Computed values

Sr2Cu2HgO2Se2 (I4/mmm) was studied in HISS (remark: without LO-TO splitting), where its highest zone-center phonon frequency equals 594 cm⁻¹.